4H-silicon carbide, Sc_C center, 4H polytype, hexagonal (h) C site, charge +3, 2 unpaired electrons, Sc relaxed off the site, like an interstitial beside a vacancy
functional: PBEsol (partly with r2SCAN force constants) + T-matrix
remark: not checked against measurements; the defect's scattering is probably a little low; a charged defect's resonance can depend on the cell's size; leaves out scattering by the defect's spin or reorientation; from a small supercell, whose images affect the defect strongly
lowest resonant phonon-scattering frequency (sharp or broad, from the scattering phase shifts): 4.2 THz

zincblende boron phosphide (F-43m, no. 216), Mo_B center, neutral, 1 unpaired electron
functional: r2SCAN + T-matrix
remark: not checked against measurements; leaves out scattering by the defect's spin or reorientation; rough, as its electronic state depends on the k-points
lowest resonant phonon-scattering frequency (sharp or broad, from the scattering phase shifts): 3.5 THz

InAs (indium(III) arsenide), Si_i center, charge +2
functional: HSE06 (partly with r2SCAN force constants) + T-matrix
remark: not checked against measurements; the defect's scattering is probably a little low; a charged defect's resonance can depend on the cell's size
lowest resonant phonon-scattering frequency (sharp or broad, from the scattering phase shifts): 2.4 THz

AlN (aluminum nitride), Mo_Al center, charge +1, 2 unpaired electrons
functional: HSE06 (partly with r2SCAN force constants) + T-matrix
remark: not checked against measurements; the defect's scattering is probably a little low; a charged defect's resonance can depend on the cell's size; leaves out scattering by the defect's spin or reorientation
lowest resonant phonon-scattering frequency (sharp or broad, from the scattering phase shifts): 3.1 THz

diamond-cubic Ge (Fd-3m), Ti on Ge's site, neutral
functional: PBEsol (partly with r2SCAN force constants) + T-matrix
remark: not checked against measurements; from a small supercell, whose images affect the defect strongly; the host's gap nearly or wholly closes in this functional
lowest resonant phonon-scattering frequency (sharp or broad, from the scattering phase shifts): 1.7 THz

AlSb (aluminum antimonide), H_Sb center, neutral, H relaxed off the site, like an interstitial beside a vacancy
functional: r2SCAN + T-matrix
remark: not checked against measurements; rough, as an atom is too loosely held to be harmonic
lowest resonant phonon-scattering frequency (sharp or broad, from the scattering phase shifts): 3.2 THz

Si (silicon), H_i center, charge -1
functional: HSE06 (partly with r2SCAN force constants) + T-matrix
remark: not checked against measurements; from a small supercell, whose images affect the defect strongly
lowest resonant phonon-scattering frequency (sharp or broad, from the scattering phase shifts): 3.4 THz

ZnO (zinc(II) oxide), Mo_Zn center, charge +2, 2 unpaired electrons
functional: r2SCAN + T-matrix
remark: not checked against measurements; the defect's scattering is probably a little low; a charged defect's resonance can depend on the cell's size; leaves out scattering by the defect's spin or reorientation; rough, as an atom is too loosely held to be harmonic; its structure depends on the supercell's size
lowest resonant phonon-scattering frequency (sharp or broad, from the scattering phase shifts): 1.3 THz

beta-gallia (C2/m, no. 12), Ca_Ga center, octahedral Ga site, charge -1
functional: HSE06 (partly with r2SCAN force constants) + T-matrix
remark: not checked against measurements; the defect's scattering is probably a little low; a charged defect's resonance can depend on the cell's size
lowest resonant phonon-scattering frequency (sharp or broad, from the scattering phase shifts): 6.1 THz

zincblende GeSi (F-43m, no. 216), Au_Si center, ordered model, charge +1
functional: r2SCAN + T-matrix
remark: not checked against measurements; rough, as its electronic state depends on the k-points; the real, disordered material conducts heat much less well; sensitive to a small gap between the defect's levels
lowest resonant phonon-scattering frequency (sharp or broad, from the scattering phase shifts): 1.1 THz

BN (F-43m), Zn on B's site, charge +1, 2 unpaired electrons
functional: HSE06 (partly with r2SCAN force constants) + T-matrix
remark: not checked against measurements; the defect's scattering is probably a little low; a charged defect's resonance can depend on the cell's size; leaves out scattering by the defect's spin or reorientation; rough, as its spin state depends on the k-points
lowest resonant phonon-scattering frequency (sharp or broad, from the scattering phase shifts): 6.3 THz

cubic boron arsenide, Fe_B center, charge +1
functional: PBEsol (partly with r2SCAN force constants) + T-matrix
remark: not checked against measurements; from a small supercell, whose images affect the defect strongly
lowest resonant phonon-scattering frequency (sharp or broad, from the scattering phase shifts): 3.5 THz